Calculated properties

* PdNiGe2(100) surface in Pmn2_1, 7.0 Å film: PBEsol work function φ 4.61 eV
* PtPb4 in Ccce, (001) surface, 13.3 Å film: MACE-MPA-0 (machine-learned potential) γ_surf 0.46 J m⁻²
* Ga2BiSbTe6, 2D sheet: PW91 (remark: doubtful: it includes the strain energy of another functional's geometry) enthalpy of mixing from the two-dimensional end members Bi3SbTe6 and Ga3SbTe6 of the same structure type 23.36 meV/atom
* InGaP2(100) surface in Pmn2_1, 4.0 Å film: HSEsol valence band maximum below the vacuum level 6.18 eV